HfWSiPd (Pmmm, #47) by PET-OMAD-S (machine-learned potential) → energy of formation -0.36 eV/atom
NbW2GeSi5 (Cm) by r2SCAN → energy of formation -0.29 eV/atom